First-principles data

| crystal | space group | case | theory | remark | result |
|---|---|---|---|---|---|
| indium aluminum arsenide (In₃AlAs₄) | P4̄3m | substitutional Pd on the In site (Pd_In), ordered phase of the alloy | HSE06 | spin-orbit coupling matters here, and is left out; less sure for a partly filled d or f shell; a charge may not be stable | charge-state transition level (0/+1) referenced to the VBM 0.10 eV; donor ionization energy (0/+1) 0.94 eV |
| gallium aluminum phosphide (Ga₃AlP₄) | P4̄3m | substitutional Ir on the Al site (Ir_Al), ordered phase of the alloy | DD-RSH-CAM | spin-orbit coupling matters here, and is left out; less sure for a partly filled d or f shell; a charge may not be stable; a lower state may be missing | charge-state transition level (+1/+2) referenced to the VBM 0.30 eV; charge-state transition level (+1/+2) under the CBM 2.08 eV |
| wurtzite ZnO | P63mc | Cu on Zn's site next to a vacancy of Zn, net spin 2 μB at charge -1 and 1 μB at charge -2, in a metastable form at charge -1 | HISS | this method missed its lab check | charge-state transition level (−2/−1) referenced to the VBM 1.48 eV; charge-state transition level (−2/−1) under the CBM 1.98 eV |
| orthorhombic antimony trisulfide | - | Pd interstitial (Pdᵢ) | r2SCAN+rVV10 with HSE06 band edges | a lower state may be missing; less sure for a partly filled d or f shell | charge-state transition level (+2/+4) referenced to the VBM 0.38 eV; charge-state transition level (+2/+4) under the CBM 1.44 eV; charge-state transition level (0/+2) referenced to the VBM 0.68 eV; charge-state transition level (0/+2) under the CBM 1.14 eV; charge-state transition level (−2/0) referenced to the VBM 1.21 eV; charge-state transition level (−2/0) under the CBM 0.62 eV |
| w-aluminum nitride | - | substitutional Au on the Al site (Au_Al), overall spin moment 2 μB when the defect charge is +2, 3 μB when it is +1 | DD-r2SCAN | - | charge-state transition level (+1/+2) referenced to the VBM 0.35 eV; charge-state transition level (+1/+2) under the CBM 6.30 eV |
| β-silicon nitride | P6₃/m | complex of substitutional Ti on the Si site and substitutional Mg on the Si site (Ti_Si–Mg_Si), minimum-energy configuration at every charge state | r2SCAN | its two charges lie on unlike sites or axes; not checked against measurements | acceptor ionization energy (−1/0) 0.19 eV; rate of change with pressure of ET − EV for the (0/-1) level 19 meV/GPa; d[EC − ε(0/-1)]/dP -5 meV/GPa |
| YAG (Y3Al5O12) | Ia-3d | Co on Y's site | r2SCAN with HSE06 band edges | less sure for a partly filled d or f shell; the carriers may be the host's own; a charge may not be stable; the host's gap may be too narrow; this method missed its lab check | charge-state transition level (+1/+2) referenced to the VBM 0.57 eV; charge-state transition level (+1/+2) under the CBM 5.69 eV |
| Zn4SeS3 | P-43m | P on Se's site, an ordered alloy | DD-RSH-CAM | this method missed its lab check | charge-state transition level (0/+1) referenced to the VBM 0.75 eV; donor ionization energy (0/+1) 2.96 eV; acceptor ionization energy (−1/0) 1.12 eV; charge-state transition level (−1/0) under the CBM 2.59 eV |
| 4H-SiC | P63mc | Al on Si's site next to a vacancy of C, on the hexagonal site of Si and the quasi-cubic site of C, net spin 0 μB at charge -1 and 1 μB at charge -2, in a metastable form at charge -1 | DD-r2SCAN | the spin is unsure | charge-state transition level (−2/−1) referenced to the VBM 3.11 eV; charge-state transition level (−2/−1) under the CBM 0.39 eV |
| zincblende SiGe | F4̄3m | complex of the O interstitial and a Si-site vacancy (Oᵢ–V_Si), ordered compound, not a random alloy, M_tot(q = 0) = 0 μB, M_tot(q = -1) = 1 μB | r2SCAN | the same atoms are lower as another defect; this method missed its lab check | acceptor ionization energy (−1/0) 0.33 eV; charge-state transition level (−1/0) under the CBM 0.45 eV |
| diamond cubic Si | Fd-3m | Bi on Si's site next to Te on Si's site, net spin 0 μB at charge +1 and 1 μB at charge 0 | HSE06 | it has rearranged away from the named sites; depends on the cell's size | charge-state transition level (0/+1) referenced to the VBM 1.06 eV; donor ionization energy (0/+1) 0.08 eV |
| two adjacent substitutional C atoms on Se sites within the same Se layer of suspended single-layer 2H-WSe₂ | - | - | r2SCAN+rVV10 | such values missed their lab check | acceptor ionization energy (−1/0) 1.01 eV; charge-state transition level (−1/0) under the CBM 0.69 eV; defect level ε(0/-1) with respect to the vacuum level -4.33 eV; charge-state transition level (−2/−1) referenced to the VBM 2.02 eV; charge-state transition level (−2/−1) under the CBM -0.32 eV; defect level ε(-1/-2) with respect to the vacuum level -3.32 eV |
| low quartz (silica) | - | complex of substitutional P on the Si site and substitutional P on the Si site (P_Si–P_Si), overall spin moment 0 μB when the defect charge is +2, 1 μB when it is +1 | HSE06 | one charge is never the lowest (negative U); the pair isn't bound at some charges | charge-state transition level (+1/+2) referenced to the VBM 4.76 eV; charge-state transition level (+1/+2) under the CBM 3.06 eV |
| 3C-gallium phosphide | - | substitutional Pd on the Ga site (Pd_Ga), overall spin moment 1 μB when the defect charge is -2, 0 μB when it is -3 | DD-r2SCAN | - | charge-state transition level (−3/−2) referenced to the VBM 2.03 eV; charge-state transition level (−3/−2) under the CBM 0.33 eV |
| MgO (magnesium oxide) | Fm3̄m | substitutional Os on the Mg site (Os_Mg), overall spin moment 3 μB when the defect charge is +3, 2 μB when it is +2 | DD-r2SCAN | - | charge-state transition level (+2/+3) referenced to the VBM 2.40 eV; charge-state transition level (+2/+3) under the CBM 6.23 eV |
| CuAu-ordered GaAlAs2 | P-4m2 | Fe on Al's site, an ordered alloy | HSE06 | less sure for a partly filled d or f shell; this method missed its lab check | acceptor ionization energy (−1/0) 0.58 eV; charge-state transition level (−1/0) under the CBM 1.27 eV |
| zinc-blende GaAs | F-43m | Rh on Ga's site, net spin 0 μB at charge +2 and 1 μB at charge +1 | HISS | one charge would lose its carrier to a band; this method missed its lab check | charge-state transition level (+1/+2) referenced to the VBM -0.02 eV; charge-state transition level (+1/+2) under the CBM 1.74 eV |
| α-Al2O3 | R-3c | C on Al's site next to a vacancy of O, net spin 1 μB at charge -2 and 0 μB at charge -3, in a metastable form at charge -2 | DD-r2SCAN | it has rearranged away from the named sites; the same atoms are lower as another defect; one charge is never the lowest (negative U); a lower electronic state was found | charge-state transition level (−3/−2) referenced to the VBM 3.81 eV; charge-state transition level (−3/−2) under the CBM 6.34 eV |
| wurtzite gallium nitride | - | complex of substitutional Mg on the Ga site and substitutional B on the Ga site (Mg_Ga–B_Ga), minimum-energy configuration at every charge state | r2SCAN | not checked against measurements | acceptor ionization energy (−1/0) 0.17 eV; rate of change with pressure of ET − EV for the (0/-1) level -40 meV/GPa; d[EC − ε(0/-1)]/dP 76 meV/GPa |
| m-hafnium oxide | - | complex of an O-site vacancy and substitutional C on the O site (V_O–C_O), on O bonded to 4 Hf at 2.20 Å on average and O bonded to 3 Hf at 2.08 Å on average, magnetization 0 μB per cell at charge +2 and 1 μB per cell at charge +1, not the lowest-energy form at charge +2 | HISS | one charge is never the lowest (negative U); this method missed its lab check | charge-state transition level (+1/+2) referenced to the VBM 2.37 eV; charge-state transition level (+1/+2) under the CBM 4.21 eV |
| InGaZnO₄ (IGZO) | P2/m | complex of an In-site vacancy and substitutional Al on the Zn site (V_In–Al_Zn), cations ordered, In site, first shell of 6 O with mean distance 2.19 Å, m_tot = 1 μB at q = -1 and 0 μB at q = -2 | r2SCAN | this method missed its lab check | charge-state transition level (−2/−1) referenced to the VBM 0.46 eV; charge-state transition level (−2/−1) under the CBM 1.33 eV |
| t-zirconia | - | substitutional Co on the Zr site (Co_Zr) | r2SCAN with HSE06 band edges | less sure for a partly filled d or f shell; the host's gap may be too narrow; this method missed its lab check | charge-state transition level (+4/+6) referenced to the VBM 1.10 eV; charge-state transition level (+4/+6) under the CBM 4.61 eV; charge-state transition level (+3/+4) referenced to the VBM 1.27 eV; charge-state transition level (+3/+4) under the CBM 4.44 eV; charge-state transition level (0/+3) referenced to the VBM 1.44 eV; charge-state transition level (0/+3) under the CBM 4.27 eV |
| zincblende indium phosphide | - | substitutional W on the In site (W_In), minimum-energy configuration at every charge state | HSE06 | - | charge-state transition level (0/+1) referenced to the VBM 1.19 eV; rate of change with pressure of ET − EV for the (+1/0) level -16 meV/GPa; d[EC − ε(+1/0)]/dP 104 meV/GPa |
| indium aluminum arsenide (InAl₃As₄) | P4̄3m | substitutional Au on the Al site (Au_Al), ordered phase of the alloy | G0W0@r2SCAN + r2SCAN relaxation energies | spin-orbit coupling matters here, and is left out; less sure for a partly filled d or f shell; a lower state may be missing; not converged with the cell's size; not checked against measurements | charge-state transition level (0/+1) referenced to the VBM 0.42 eV; acceptor ionization energy (−1/0) 0.83 eV |